Calculated properties

At the r2SCAN+rVV10+SOC level, C₆H₆INO (No. 4) (remark: doubtful) shows an effective mass of electrons of 4.65 m_e.
At the LMBJ level, hexagonal GaP (+2.25% shear strain between [1-100] and [11-20]) shows an effective mass of electrons of 0.36 m_e. In experiments on GaP (F-43m), the electron mass is 0.334 m_e (n-type, cyclotron mass, B along [110], pulsed-field cyclotron resonance).
According to r2SCAN+rVV10, LiRb₂NF₆ (No. 225) has an effective mass of electrons of 1.84 m_e.
According to PBEsol, Zn₄Na₂KCsP₄ (No. 107) has an effective mass of electrons of 0.11 m_e.